4H-silicon carbide (P63mc), Rh interstitial (Rh_i), ground-state structure at each charge state q by hybrid DFT (HSE06) (remark: not checked against measurements) => P_min (q = 0), lowest principal value of the elastic dipole tensor Pij (P > 0 for expansion) 20.6 eV, P2 (q = 0), elastic dipole tensor eigenvalue with P1 ≤ P2 ≤ P3 (positive for expansion) 24.4 eV, maximum eigenvalue of the elastic dipole tensor Pij for q = 0 (positive = expansive) 32.2 eV
2H-aluminum nitride, vacancy-O pair (VAl–ON), ground-state structure at each charge state q by DD-r2SCAN (remark: not checked against measurements) => min eig(Pij), elastic dipole tensor, q = -1, EF − E_VBM = 0 (positive for expansion) -3.5 eV, intermediate principal value of the elastic dipole tensor (positive = expansive) for charge state -1, Fermi level at the VBM 5.8 eV, largest principal value of the elastic dipole tensor in charge state -1 with the Fermi level at the VBM (positive for lattice expansion) 10.3 eV
monoclinic HfO2 (P21/c), Re on Hf's site, in its lowest form at each charge by hybrid DFT (HSE06) (remark: the supercell may bias an open shell's anisotropy; not checked against measurements) => min eig(Pij), elastic dipole tensor, q = +1, EF − E_VBM = 0 (positive for expansion) -9.8 eV, intermediate principal value of the elastic dipole tensor (positive = expansive) for charge state +1, Fermi level at the VBM -7.1 eV, largest principal value of the elastic dipole tensor in charge state +1 with the Fermi level at the VBM (positive for lattice expansion) -4.7 eV
hexagonal gallium nitride, Pd on the Ga site (PdGa), ground-state structure at each charge state q by DD-r2SCAN (remark: not checked against measurements) => min eig(Pij), elastic dipole tensor, q = +1, EF − E_VBM = 0 (positive for expansion) -0.3 eV, intermediate principal value of the elastic dipole tensor (positive = expansive) for charge state +1, Fermi level at the VBM 9.6 eV, largest principal value of the elastic dipole tensor in charge state +1 with the Fermi level at the VBM (positive for lattice expansion) 9.6 eV
diamond cubic Si (Fd-3m), N on Si's site next to interstitial Ni, in its lowest form at each charge by DD-r2SCAN => min eig(Pij), elastic dipole tensor, q = +1, EF − E_VBM = 0 (positive for expansion) -12.8 eV, intermediate principal value of the elastic dipole tensor (positive = expansive) for charge state +1, Fermi level at the VBM -11.3 eV, largest principal value of the elastic dipole tensor in charge state +1 with the Fermi level at the VBM (positive for lattice expansion) 1.3 eV